Calculated properties

According to r2SCAN+rVV10, RbHf<sub>2</sub>Br<sub>9</sub> (P2/c) has a Rb rms displacement from equilibrium along a, ⟨u_a²⟩^(1/2), at 298 K of 0.233 Å, an rms vibrational amplitude of Rb in the b direction at 298 K of 0.239 Å, a root-mean-square displacement of rubidium along the c axis at 298 K of 0.227 Å, a Hf rms displacement from equilibrium along a, ⟨u_a²⟩^(1/2), at 298 K of 0.132 Å, an rms vibrational amplitude of Hf in the b direction at 298 K of 0.144 Å and a root-mean-square displacement of hafnium along the c axis at 298 K of 0.135 Å.